First-principles data

compound & functional & DMC cohesive energy [eV/atom] \\
\hline
cubic antiperovskite Mg$_{3}$PN & diffusion Monte Carlo on cohesion (with LDA's fixed nodes) & 3.43 \\